First-principles data

| Compound | System | Method | Remark | Cl 2p3/2 binding energy shift relative to Cl bonded to H in gas-phase HCl [eV] |
|---|---|---|---|---|
| α-cristobalite SiO2(101) surface with 4.9 single silanol groups per nm² | Cl atom (in Cl3HSW; bonded to W; accepting 2 H bonds from O; one of 3 alike) of the adsorbed product of the step O-WCl4* + H2S → O-WCl3(SH)* + HCl (earlier: WCl5 binds at O-H and loses Cl as HCl), coverage 0.61 per nm² | HSE06 ΔSCF on r²SCAN+rVV10 geometries | not checked against measurements; the product may have lower forms | -2.17 |